First-principles data

Q: What does r2SCAN give for TaNi2Pd [I4/mmm]?
A: The bare plasma frequency ωpl is 4.49 eV, the square root of the mean-square Fermi velocity is 5.36 ×10⁵ m/s, the resistivity–mean free path product (ρλ) is 13.9 ×10⁻¹⁶ Ω m², the lowest Drude plasma frequency is 4.14 eV, the largest principal plasma frequency is 4.66 eV and the resistivity × MFP along the best axis is 13.1 ×10⁻¹⁶ Ω m².

Task: estimate the r2SCAN result for Co2NiPd6 [Fmmm].
Answer: bare plasma frequency ωpl 5.94 eV, square root of the mean-square Fermi velocity 4.77 ×10⁵ m/s, resistivity–mean free path product (ρλ) 8.93 ×10⁻¹⁶ Ω m², lowest Drude plasma frequency 5.38 eV, largest principal plasma frequency 6.23 eV and resistivity × MFP along the best axis 7.61 ×10⁻¹⁶ Ω m²

Q: What does r²SCAN+rVV10 give for SrLaRh [R-3m]?
A: The bare plasma frequency ωpl is 2.46 eV, the square root of the mean-square Fermi velocity is 4.22 ×10⁵ m/s, the resistivity–mean free path product (ρλ) is 36.4 ×10⁻¹⁶ Ω m², the lowest Drude plasma frequency is 2.40 eV, the largest principal plasma frequency is 2.57 eV and the resistivity × MFP along the best axis is 33.8 ×10⁻¹⁶ Ω m².

Q: What does r2SCAN give for Pd6In2As [P-62m]?
A: The bare plasma frequency ωpl is 4.61 eV, the square root of the mean-square Fermi velocity is 6.23 ×10⁵ m/s, the resistivity–mean free path product (ρλ) is 15.2 ×10⁻¹⁶ Ω m², the lowest Drude plasma frequency is 4.27 eV, the largest principal plasma frequency is 5.23 eV and the resistivity × MFP along the best axis is 11.9 ×10⁻¹⁶ Ω m².

Task: estimate the r2SCAN result for Rh2In2Sn [P4/mbm].
Answer: bare plasma frequency ωpl 4.64 eV, square root of the mean-square Fermi velocity 6.16 ×10⁵ m/s, resistivity–mean free path product (ρλ) 14.9 ×10⁻¹⁶ Ω m², lowest Drude plasma frequency 4.53 eV, largest principal plasma frequency 4.87 eV and resistivity × MFP along the best axis 14.0 ×10⁻¹⁶ Ω m²

Q: What does r2SCAN give for Hf4N5 [I4/m]?
A: The bare plasma frequency ωpl is 3.67 eV, the square root of the mean-square Fermi velocity is 6.32 ×10⁵ m/s, the resistivity–mean free path product (ρλ) is 23.6 ×10⁻¹⁶ Ω m², the lowest Drude plasma frequency is 3.49 eV, the largest principal plasma frequency is 4.00 eV and the resistivity × MFP along the best axis is 20.8 ×10⁻¹⁶ Ω m².

Q: What does r2SCAN give for Sr5In5Si [P-6m2]?
A: The bare plasma frequency ωpl is 2.19 eV, the square root of the mean-square Fermi velocity is 3.59 ×10⁵ m/s, the resistivity–mean free path product (ρλ) is 40.6 ×10⁻¹⁶ Ω m², the lowest Drude plasma frequency is 1.75 eV, the largest principal plasma frequency is 2.37 eV and the resistivity × MFP along the best axis is 35.2 ×10⁻¹⁶ Ω m².

Q: What does r2SCAN give for Ba2AgZn4In3 [P-4m2]?
A: The bare plasma frequency ωpl is 4.11 eV, the square root of the mean-square Fermi velocity is 6.50 ×10⁵ m/s, the resistivity–mean free path product (ρλ) is 19.9 ×10⁻¹⁶ Ω m², the lowest Drude plasma frequency is 3.09 eV, the largest principal plasma frequency is 4.53 eV and the resistivity × MFP along the best axis is 16.4 ×10⁻¹⁶ Ω m².

Task: estimate the r2SCAN result for SrMg2Au2Ga2 [R-3m].
Answer: bare plasma frequency ωpl 5.30 eV, square root of the mean-square Fermi velocity 7.58 ×10⁵ m/s, resistivity–mean free path product (ρλ) 14.2 ×10⁻¹⁶ Ω m², lowest Drude plasma frequency 3.94 eV, largest principal plasma frequency 5.86 eV and resistivity × MFP along the best axis 12.4 ×10⁻¹⁶ Ω m²

Q: What does r2SCAN give for La2PdGa12 [P4/nbm]?
A: The bare plasma frequency ωpl is 3.83 eV, the square root of the mean-square Fermi velocity is 6.69 ×10⁵ m/s, the resistivity–mean free path product (ρλ) is 25.6 ×10⁻¹⁶ Ω m², the lowest Drude plasma frequency is 2.25 eV, the largest principal plasma frequency is 4.42 eV and the resistivity × MFP along the best axis is 20.0 ×10⁻¹⁶ Ω m².

Q: What does r²SCAN+U give for ordered Sr0.8Ca0.2FeO3 [P4/m]?
A: The bare plasma frequency ωpl is 3.29 eV, the square root of the mean-square Fermi velocity is 6.73 ×10⁵ m/s, the resistivity–mean free path product (ρλ) is 31.7 ×10⁻¹⁶ Ω m², the lowest Drude plasma frequency is 3.21 eV, the largest principal plasma frequency is 3.43 eV and the resistivity × MFP along the best axis is 29.4 ×10⁻¹⁶ Ω m².

Q: What does r2SCAN give for Rh6ZnAl5 [Cmmm]?
A: The bare plasma frequency ωpl is 4.69 eV, the square root of the mean-square Fermi velocity is 9.01 ×10⁵ m/s, the resistivity–mean free path product (ρλ) is 22.7 ×10⁻¹⁶ Ω m², the lowest Drude plasma frequency is 4.49 eV, the largest principal plasma frequency is 4.85 eV and the resistivity × MFP along the best axis is 20.5 ×10⁻¹⁶ Ω m².